DFT results

4H-SiC(11$\bar{2}$0) + 0.9 HBr/nm² (adsorbed on the bare surface), surface area of 1.07 nm² per cell | r2SCAN+rVV10 (remark: from a provisional projection) | H-C ICOHP (avg.), added H attached to 1 C: -7.93 eV | average H–C ICOBI of added H atoms coordinated to 1 C: 0.89